GGA-PBEsol gives rock salt AlN with Ca on 4.17% of the cation sites and Ge on 4.17% of the cation sites (stress-free, one quasi-random Al44Ca2Ge2N48 cell) (remark: not checked against measurements) an a-axis lattice constant of 4.090 Å.
r2SCAN+rVV10 predicts that Be-doped layered hexagonal ZnO (25% of cation sites, layers held flat) (on a wurtzite-phase (0001) template at -3% epitaxial strain, single quasirandom Zn36Be12O48 supercell) (remark: not checked against measurements) has an a-axis lattice constant of 2.996 Å and a cell parameter c of 5.649 Å.
GGA-PBEsol predicts that PtAl2 (platinum dialuminide) [Fm-3m] (CaF2-type lattice, compressed hydrostatically to 4 GPa) has a cell parameter a of 5.843 Å. In experiments on PtAl2 (cF12, Fm-3m) at ambient pressure, a = 5.92 Å.
r2SCAN+rVV10 predicts that layered hexagonal (held flat) GaN with Sr on 25% of the cation sites and Ti on 25% of the cation sites (stress-free, one quasi-random Ga24Sr12Ti12N48 cell) (remark: not checked against measurements) has an a-axis lattice constant of 3.568 Å and a cell parameter c of 4.847 Å.
GGA-PBEsol gives rocksalt-structured Zn0.67Mg0.33O with substitutional Zr (4.17% of cation sites) and charge-compensating cation vacancies (4.17% of cation sites) (zero stress, one Zn28Mg16Zr2O48 special quasirandom structure (SQS)) (remark: not checked against measurements) an a-axis lattice constant of 4.267 Å.
r²SCAN predicts that Mg/Si co-doped zinc-blende Al0.67Sc0.33N (4.17% Mg and 4.17% Si, as fractions of cation sites) (zero stress, one Al28Sc16Si2Mg2N48 special quasirandom structure (SQS)) (remark: not checked against measurements) has an a-axis lattice constant of 4.541 Å.
r2SCAN+rVV10 predicts that Li-Hf co-doped h-BN-like AlN (8.33% Li, 16.7% Hf of cation sites), constrained to be planar (zero stress, one Al36Hf8Li4N48 special quasirandom structure (SQS)) (remark: not checked against measurements) has an a-axis lattice constant of 3.391 Å and a cell parameter c of 4.225 Å.
r2SCAN+rVV10 gives Al,Mo-codoped polar orthorhombic HfO2 (Pca2₁) with 6.25% Al and 3.12% Mo on the cation sites (zero stress, one Hf29Al2MoO64 special quasirandom structure (SQS)) (remark: not checked against measurements) an a-axis lattice constant of 5.239 Å, a unit-cell dimension along the b axis of 4.984 Å and a cell parameter c of 5.024 Å.
DFT-LDA predicts that Sr-Si co-doped h-BN-like GaN (8.33% Sr, 8.33% Si of cation sites), constrained to be planar (zero stress, one Ga40Sr4Si4N48 special quasirandom structure (SQS)) (remark: not checked against measurements) has an a-axis lattice constant of 3.364 Å and a cell parameter c of 4.586 Å.
DFT-LDA predicts that NaTaO3 perovskite (film orientation (110), biaxial strain -2%, space group Pnma (No. 62), pseudocubic frame with a ≤ b) (remark: not checked against measurements) has an a-axis lattice constant of 3.841 Å, a length of lattice vector b of 3.841 Å, a unit-cell edge length c of 3.770 Å, a V per formula unit of 55.57 Å³, an average M–X–M angle between connected octahedra of 152.6 degrees and a maximum deviation of the cell angles from 90° of 2.1 degrees.
r2SCAN+rVV10 predicts that layered hexagonal (held flat) AlN with Zn on 16.7% of the cation sites and Ti on 16.7% of the cation sites (clamped to the wurtzite phase's (0001) plane at +2% biaxial strain, one quasi-random Al32Zn8Ti8N48 cell) (remark: not checked against measurements) has an a-axis lattice constant of 3.227 Å and a cell parameter c of 4.404 Å.
DFT-LDA predicts that Ruddlesden-Popper Sr4Ti3O10 with 2 Ca for Sr in 2 formula units (lowest arrangement found, stress-free, space group Pc, the ideal Ruddlesden-Popper cell's axes a ≤ b) (remark: not checked against measurements; the Ruddlesden-Popper cell can't hold tilts that may lower it) has an a-axis lattice constant of 3.851 Å, a length of lattice vector b of 3.851 Å, a unit-cell edge length c of 27.264 Å, a V per formula unit of 202.11 Å³, an average M–X–M angle between connected octahedra of 169.3 degrees and a maximum deviation of the cell angles from 90° of 0.4 degrees.
r²SCAN predicts that layered hexagonal (held flat) ZnO with Sn on 4.17% of the cation sites and compensating vacancies on 4.17% of the cation sites (stress-free, one quasi-random Zn44Sn2O48 cell) (remark: not checked against measurements) has an a-axis lattice constant of 3.424 Å and a cell parameter c of 4.501 Å.
r2SCAN+rVV10 predicts that CaTiO3 (perovskite, 8 f.u. cell, 2 Pb in place of Ca) (stress-free crystal modeled by one SQS with P42mc symmetry, pseudocubic lattice constants a ≤ b ≤ c) (remark: not checked against measurements) has an a-axis lattice constant of 3.833 Å, a length of lattice vector b of 3.833 Å, a unit-cell edge length c of 3.899 Å and a V per formula unit of 57.29 Å³.
DFT-LDA gives SrHfO3 (perovskite, 8 f.u. cell, 1 Cd in place of Sr) (P-4m2, stress-free, axes apc ≤ bpc ≤ cpc) (remark: not checked against measurements) an a-axis lattice constant of 4.015 Å, a length of lattice vector b of 4.015 Å, a unit-cell edge length c of 4.044 Å, a V per formula unit of 65.18 Å³ and an average M–X–M angle between connected octahedra of 154.6 degrees.
DFT-LDA gives wurtzite AlN with Mg on 25% of the cation sites and Hf on 25% of the cation sites, with the dopants filling adjacent basal planes in turn (stress-free, Al24Mg12Hf12N48 cell) (remark: not checked against measurements) an a-axis lattice constant of 3.242 Å and a cell parameter c of 5.187 Å.
r²SCAN predicts that Zn-Sn co-doped h-BN-like AlN (25% Zn, 25% Sn of cation sites), constrained to be planar (zero stress, one Al24Zn12Sn12N48 special quasirandom structure (SQS)) (remark: not checked against measurements) has an a-axis lattice constant of 3.417 Å and a cell parameter c of 4.528 Å.
r²SCAN gives Li-Si co-doped h-BN-like AlN (2.08% Li, 4.17% Si of cation sites), constrained to be planar (zero stress, one Al45Si2LiN48 special quasirandom structure (SQS)) (remark: not checked against measurements) an a-axis lattice constant of 3.287 Å and a cell parameter c of 4.137 Å.
GGA-PBEsol gives the Ruddlesden-Popper phase Ba4Zr3O10 ((001) film, +2% biaxial strain, Cmce, axes of the ideal Ruddlesden-Popper cell with a ≤ b) (remark: not checked against measurements; its symmetry isn't settled) an a-axis lattice constant of 4.266 Å, a length of lattice vector b of 4.266 Å, a unit-cell edge length c of 29.610 Å, a V per formula unit of 269.43 Å³ and an average M–X–M angle between connected octahedra of 173.2 degrees.
GGA-PBEsol gives zinc blende Al0.75Sc0.25N with Ca on 2.08% of the cation sites and O on 2.08% of the anion sites (stress-free, one quasi-random Al35Sc12CaN47O cell) (remark: not checked against measurements) an a-axis lattice constant of 4.509 Å.
r²SCAN predicts that zinc blende GaN with Mg on 18.8% of the cation sites and compensating vacancies on 6.25% of the N sites (stress-free, one quasi-random Ga39Mg9N45 cell) (remark: not checked against measurements) has an a-axis lattice constant of 4.566 Å.
r²SCAN gives TiAl3 [I4/mmm] (D022 structure) a cell parameter a of 3.821 Å and a cell parameter along the c axis of 8.559 Å.
DFT-LDA predicts that sphalerite-type ZnO with Y occupying 4.17% of the cation sublattice and compensating vacancies occupying 2.08% of it (zero stress, one Zn45Y2O48 special quasirandom structure (SQS)) (remark: not checked against measurements) has an a-axis lattice constant of 4.498 Å.
GGA-PBEsol predicts that Ga-Gd co-doped wurtzite AlN with 4.17% Ga and 4.17% Gd on the cation sites (zero stress, one Al44Ga2Gd2N48 special quasirandom structure (SQS)) (remark: not checked against measurements) has an a-axis lattice constant of 3.146 Å and a cell parameter c of 5.027 Å.